DFT results

We ran TM on rhombohedral ZnLi4N2 (R-3m, No. 166) and found that its mean electron mass is 0.65 m_e.